1 ML H(fcc)/Ru(0001), N atom (in C16H40N4Ta, which has no bond to the surface; bonded to 2 C and Ta; one of 2 alike) of reacted Ta(NtBu)(NEt2)3 (turned into C16H40N4Ta (with H from the slab, with no bond to the surface)), coverage 0.63 × 10¹⁴ cm⁻²; r²SCAN+rVV10 (remark: other products may be lower); internuclear distance of the nitrogen-carbon bond: 1.47 Å; internuclear distance of the nitrogen-tantalum bond: 1.97 Å; z coordinate relative to the highest non-hydrogen atom of the slab without adsorbate: 4.5 Å
α-cristobalite SiO₂(101) surface with 4.9 single silanol groups per nm², N atom (in C4H12N2Sb; bonded to 2 C and Sb; one of 2 alike) of the adsorbed product of the step O-H* + Sb(NMe2)3 → O-Sb(NMe2)2* + HNMe2, coverage 0.61 × 10¹⁴ cm⁻²; r²SCAN+rVV10 (remark: the product may have lower forms); internuclear distance of the nitrogen-carbon bond: 1.45 Å; internuclear distance of the nitrogen-antimony bond: 2.00 Å; z coordinate relative to the highest non-hydrogen atom of the slab without adsorbate: 2.0 Å
hydroxyl-covered monoclinic HfO₂(1̄11) with OH densities of 2.3 nm⁻² (terminal) and 2.3 nm⁻² (bridging), N atom (bonded to C and Mo; one of 2 alike) of intact adsorbed Mo(NtBu)2(NMe2)2, coverage 0.57 × 10¹⁴ cm⁻²; r²SCAN+rVV10; internuclear distance of the nitrogen-carbon bond: 1.44 Å; internuclear distance of the nitrogen-molybdenum bond: 1.74 Å; z coordinate relative to the highest non-hydrogen atom of the slab without adsorbate: 2.7 Å
(110) surface of molybdenum with a 2×1 superstructure of oxygen in threefold hollows at half-monolayer coverage, N atom (bonded to 2 C and Si) of intact adsorbed SiH3(NMe2), coverage 0.89 × 10¹⁴ cm⁻²; r²SCAN+rVV10 (remark: at best metastable, as a reacted form is lower); internuclear distance of the nitrogen-carbon bond: 1.46 Å; internuclear distance of the nitrogen-silicon bond: 1.69 Å; z coordinate relative to the highest non-hydrogen atom of the slab without adsorbate: 2.8 Å
bare Ge(100) in the p(2×2) buckled-dimer reconstruction, N atom (in C2H6N; bonded to 2 C, and to Ge of the surface) of the adsorbed product of the step Ta(NMe2)5 → Ta(NMe2)4* + NMe2*, coverage 0.78 × 10¹⁴ cm⁻²; r²SCAN+rVV10 (remark: the product may have lower forms); internuclear distance of the nitrogen-carbon bond: 1.45 Å; length of the N-Ge bond to the substrate: 1.90 Å; z coordinate relative to the highest non-hydrogen atom of the slab without adsorbate: 1.2 Å
4H-SiC, defect pair of an arsenic substitutional on silicon and nitrogen at an interstitial site, 4H structure, charge state 0, defect point group C1; RPBE at r²SCAN's lattice; nitrogen–carbon bond distance in the defect center: 1.419 Å
OH-terminated amorphous Al₂O₃ (7.2 OH nm⁻²), N atom (bonded to 2 C and Ta; one of 3 alike) of intact adsorbed Ta(NtBu)(NEt2)3, coverage 0.45 × 10¹⁴ cm⁻²; r²SCAN+rVV10 (remark: one small patch, and a learned potential made the glass; the surface is metastable, as it has a lower form; at best metastable, as a reacted form is lower); internuclear distance of the nitrogen-carbon bond: 1.46 Å; internuclear distance of the nitrogen-tantalum bond: 2.01 Å; z coordinate relative to the highest non-hydrogen atom of the slab without adsorbate: 4.1 Å
hydroxylated monoclinic ZrO₂ (1̄11) facet with 4.5 μ-OH groups per nm², N atom (bonded to 2 C and Hf, and to Zr of the surface; one of 2 alike) of intact adsorbed HfCp(NMe2)3, coverage 0.75 × 10¹⁴ cm⁻²; r²SCAN+rVV10 (remark: partly dissociated, with a bond stretched by over 18%; at best metastable, as a reacted form is lower; a bond of the surface opens); internuclear distance of the nitrogen-carbon bond: 1.48 Å; internuclear distance of the nitrogen-hafnium bond: 2.23 Å; length of the N-Zr bond to the substrate: 2.43 Å; z coordinate relative to the highest non-hydrogen atom of the slab without adsorbate: 1.1 Å
clean β-Ga₂O₃(010) surface, N atom (in C4H12N2Si; bonded to 2 C and Si) of reacted SiH(NMe2)3 (split into C4H12N2Si (on Ga and O), H (on Ga) and C2H6N (on Ga)), coverage 0.73 × 10¹⁴ cm⁻²; r²SCAN+rVV10 (remark: the surface is metastable, as it has a lower form; other products may be lower); internuclear distance of the nitrogen-carbon bond: 1.46 Å; internuclear distance of the nitrogen-silicon bond: 1.69 Å; z coordinate relative to the highest non-hydrogen atom of the slab without adsorbate: 2.7 Å
clean NiSi(010) (Pnma setting, b the shortest axis), N atom (bonded to 2 C and Hf) of intact adsorbed Hf(NEtMe)4, coverage 0.44 × 10¹⁴ cm⁻²; r²SCAN+rVV10 (remark: the thin slab distorts; the surface is metastable, as it has a lower form); internuclear distance of the nitrogen-carbon bond: 1.46 Å; internuclear distance of the nitrogen-hafnium bond: 2.06 Å; z coordinate relative to the highest non-hydrogen atom of the slab without adsorbate: 4.3 Å
clean Cu(111), N atom (in C6H18N3Sn; bonded to 2 C and Sn, and to Cu of the surface) of reacted Sn(NMe2)4 (split into C6H18N3Sn (on Cu) and C2H6N (on Cu)), coverage 0.67 × 10¹⁴ cm⁻²; r²SCAN+rVV10 (remark: other products may be lower); internuclear distance of the nitrogen-carbon bond: 1.47 Å; internuclear distance of the nitrogen-tin bond: 2.22 Å; length of the N-Cu bond to the substrate: 2.09 Å; z coordinate relative to the highest non-hydrogen atom of the slab without adsorbate: 2.3 Å
TiN(100) (clean surface), N atom (in C2H6N; bonded to 2 C, and to Ti of the surface) of the adsorbed product of the step SiH(NMe2)3 → SiH(NMe2)2* + NMe2*, coverage 0.86 × 10¹⁴ cm⁻²; r²SCAN+rVV10 (remark: the program warned about the relaxation's electronic state; the product may have lower forms); internuclear distance of the nitrogen-carbon bond: 1.44 Å; length of the N-Ti bond to the substrate: 1.94 Å; z coordinate relative to the highest non-hydrogen atom of the slab without adsorbate: 2.1 Å